Computed values

gaseous PFBr⁻, singlet, anion of: bromofluorophosphorus
functional: ωB97X-D3(BJ)
P-F internuclear distance: 1.676 Å
P-Br internuclear distance: 2.327 Å
∠Br–P–F: 97 degrees

second intermediate in the aqueous cleavage of the P-F bond of [PH(O)2-F]⁻ by acid hydrolysis with H3O⁺, 3 further explicit waters, etchant at 1 mol/L, associative path; at this point: adduct
functional: B3LYP-D4/C-PCM
P–F_LG distance (LG: leaving group): 1.753 Å